| formula | system | method | remark | result |
|---|---|---|---|---|
| an isolated pair of neutral B and La atoms | lowest electronic state found, classical scattering by the repulsive part of the potential, by centre-of-mass energy | scalar-relativistic ωB97M-V | not checked against measurements | diffusion cross-section Q⁽¹⁾ at E = 100 eV 2.84 Å²; diffusion cross-section Q⁽¹⁾ at E = 300 eV 1.58 Å²; diffusion cross-section Q⁽¹⁾ at E = 1000 eV 0.727 Å²; diffusion cross-section Q⁽¹⁾ at E = 3000 eV 0.309 Å² |
| isolated Mn⁰–Au⁰ atom pair | energies in the center-of-mass system, classical scattering by the repulsive branch of the lowest state identified | scalar-relativistic Hartree-Fock | not checked against measurements | diffusion cross-section Q⁽¹⁾ at E = 100 eV 4.60 Å²; diffusion cross-section Q⁽¹⁾ at E = 300 eV 2.82 Å²; diffusion cross-section Q⁽¹⁾ at E = 1000 eV 1.59 Å²; diffusion cross-section Q⁽¹⁾ at E = 3000 eV 0.882 Å² |
| isolated Ne⁰–Ag⁰ atom pair | energies in the center-of-mass system, classical scattering by the repulsive branch of the lowest state identified | scalar-relativistic LDA | not checked against measurements | diffusion cross-section Q⁽¹⁾ at E = 100 eV 3.27 Å²; diffusion cross-section Q⁽¹⁾ at E = 300 eV 1.92 Å²; diffusion cross-section Q⁽¹⁾ at E = 1000 eV 0.956 Å²; diffusion cross-section Q⁽¹⁾ at E = 3000 eV 0.449 Å² |
| an isolated pair of neutral Se and Lu atoms | lowest electronic state found, classical scattering by the repulsive part of the potential, by centre-of-mass energy | scalar-relativistic MP2 | not checked against measurements; less sure, as one determinant describes the pair poorly | diffusion cross-section Q⁽¹⁾ at E = 100 eV 4.76 Å²; diffusion cross-section Q⁽¹⁾ at E = 300 eV 3.03 Å²; diffusion cross-section Q⁽¹⁾ at E = 1000 eV 1.70 Å² |
| isolated Sc⁰–Au⁰ atom pair | energies in the center-of-mass system, classical scattering by the repulsive branch of the lowest state identified | scalar-relativistic Hartree-Fock | not checked against measurements | diffusion cross-section Q⁽¹⁾ at E = 100 eV 4.44 Å²; diffusion cross-section Q⁽¹⁾ at E = 300 eV 2.78 Å²; diffusion cross-section Q⁽¹⁾ at E = 1000 eV 1.56 Å²; diffusion cross-section Q⁽¹⁾ at E = 3000 eV 0.830 Å² |
| isolated Ne⁰–Cu⁰ atom pair | energies in the center-of-mass system, classical scattering by the repulsive branch of the lowest state identified | scalar-relativistic MP2 | not checked against measurements; less sure, as one determinant describes the pair poorly; far from CCSD(T), as second order isn't enough | diffusion cross-section Q⁽¹⁾ at E = 100 eV 2.59 Å²; diffusion cross-section Q⁽¹⁾ at E = 300 eV 1.48 Å²; diffusion cross-section Q⁽¹⁾ at E = 1000 eV 0.698 Å²; diffusion cross-section Q⁽¹⁾ at E = 3000 eV 0.323 Å² |
| isolated Ar⁰–W⁰ atom pair | energies in the center-of-mass system, classical scattering by the repulsive branch of the lowest state identified | scalar-relativistic CCSD(T) | not checked against measurements | diffusion cross-section Q⁽¹⁾ at E = 100 eV 4.30 Å²; diffusion cross-section Q⁽¹⁾ at E = 300 eV 2.63 Å²; diffusion cross-section Q⁽¹⁾ at E = 1000 eV 1.41 Å²; diffusion cross-section Q⁽¹⁾ at E = 3000 eV 0.725 Å² |
| isolated N⁰–Nb⁰ atom pair | energies in the center-of-mass system, classical scattering by the repulsive branch of the lowest state identified | scalar-relativistic ωB97M-V | not checked against measurements | diffusion cross-section Q⁽¹⁾ at E = 100 eV 2.45 Å²; diffusion cross-section Q⁽¹⁾ at E = 300 eV 1.52 Å²; diffusion cross-section Q⁽¹⁾ at E = 1000 eV 0.736 Å²; diffusion cross-section Q⁽¹⁾ at E = 3000 eV 0.326 Å² |
| an isolated pair of neutral Si and Cd atoms | lowest electronic state found, classical scattering by the repulsive part of the potential, by centre-of-mass energy | scalar-relativistic ωB97M-V | not checked against measurements | diffusion cross-section Q⁽¹⁾ at E = 100 eV 3.77 Å²; diffusion cross-section Q⁽¹⁾ at E = 300 eV 2.33 Å²; diffusion cross-section Q⁽¹⁾ at E = 1000 eV 1.18 Å²; diffusion cross-section Q⁽¹⁾ at E = 3000 eV 0.567 Å² |
| isolated Tc⁰–Lu⁰ atom pair | energies in the center-of-mass system, classical scattering by the repulsive branch of the lowest state identified | scalar-relativistic LDA | not checked against measurements | diffusion cross-section Q⁽¹⁾ at E = 100 eV 4.53 Å²; diffusion cross-section Q⁽¹⁾ at E = 300 eV 3.09 Å²; diffusion cross-section Q⁽¹⁾ at E = 1000 eV 1.85 Å²; diffusion cross-section Q⁽¹⁾ at E = 3000 eV 1.05 Å² |
| isolated Cu⁰–Y⁰ atom pair | energies in the center-of-mass system, classical scattering by the repulsive branch of the lowest state identified | scalar-relativistic LDA | not checked against measurements | diffusion cross-section Q⁽¹⁾ at E = 100 eV 3.80 Å²; diffusion cross-section Q⁽¹⁾ at E = 300 eV 2.40 Å²; diffusion cross-section Q⁽¹⁾ at E = 1000 eV 1.37 Å²; diffusion cross-section Q⁽¹⁾ at E = 3000 eV 0.724 Å² |
| an isolated pair of neutral Li and Re atoms | lowest electronic state found, classical scattering by the repulsive part of the potential, by centre-of-mass energy | scalar-relativistic CCSD(T) | not checked against measurements | diffusion cross-section Q⁽¹⁾ at E = 100 eV 2.08 Å²; diffusion cross-section Q⁽¹⁾ at E = 300 eV 1.14 Å²; diffusion cross-section Q⁽¹⁾ at E = 1000 eV 0.519 Å²; diffusion cross-section Q⁽¹⁾ at E = 3000 eV 0.220 Å² |
| an isolated pair of neutral Cl and K atoms | lowest electronic state found, classical scattering by the repulsive part of the potential, by centre-of-mass energy | scalar-relativistic CCSD(T) | not checked against measurements | diffusion cross-section Q⁽¹⁾ at E = 100 eV 3.55 Å²; diffusion cross-section Q⁽¹⁾ at E = 300 eV 2.02 Å²; diffusion cross-section Q⁽¹⁾ at E = 1000 eV 0.885 Å²; diffusion cross-section Q⁽¹⁾ at E = 3000 eV 0.382 Å² |
| isolated Cl⁰–Bi⁰ atom pair | energies in the center-of-mass system, classical scattering by the repulsive branch of the lowest state identified | scalar-relativistic PBE0 | not checked against measurements | diffusion cross-section Q⁽¹⁾ at E = 100 eV 4.83 Å²; diffusion cross-section Q⁽¹⁾ at E = 300 eV 2.93 Å²; diffusion cross-section Q⁽¹⁾ at E = 1000 eV 1.55 Å²; diffusion cross-section Q⁽¹⁾ at E = 3000 eV 0.787 Å² |
| isolated C⁰–S⁰ atom pair | energies in the center-of-mass system, classical scattering by the repulsive branch of the lowest state identified | scalar-relativistic MP2 | not checked against measurements; the basis may hold a barely bound electron too tightly | diffusion cross-section Q⁽¹⁾ at E = 3000 eV 0.153 Å² |
| isolated neutral Ge–Ge atom pair | energies in the center-of-mass system, classical scattering by the repulsive branch of the lowest state identified | scalar-relativistic r²SCAN | not checked against measurements | diffusion cross-section Q⁽¹⁾ at E = 100 eV 3.66 Å²; diffusion cross-section Q⁽¹⁾ at E = 300 eV 2.34 Å²; diffusion cross-section Q⁽¹⁾ at E = 1000 eV 1.32 Å²; diffusion cross-section Q⁽¹⁾ at E = 3000 eV 0.679 Å² |